First-principles data

Pd<sub>5</sub>Gd<sub>2</sub>S<sub>8</sub> (P-4m2) by r2SCAN => largest local moment 6.97 μB, magnetization 0.00 T, energetic preference for ferromagnetism over the lowest-lying alternative ordering -2 meV per magnetic atom
CoFe<sub>3</sub>Mn<sub>2</sub> (P4/nmm) by r2SCAN => largest local moment 3.70 μB, magnetization 0.00 T, Fermi-level spin polarization magnitude 0.0 %, energetic preference for ferromagnetism over the lowest-lying alternative ordering -84 meV per magnetic atom
Rh<sub>4</sub>Co<sub>3</sub>Fe (Im-3m) by PBE => largest local moment 3.18 μB, magnetization 1.50 T, Fermi-level spin polarization magnitude 84 %, energetic preference for ferromagnetism over the lowest-lying alternative ordering 35 meV per magnetic atom
BiSm<sub>2</sub> (I4/mmm) by r2SCAN (remark: 4f moments left out) => largest local moment 0.24 μB, magnetization 0.09 T, Fermi-level spin polarization magnitude 34 %, energetic preference for ferromagnetism over the lowest-lying alternative ordering 9 meV per magnetic atom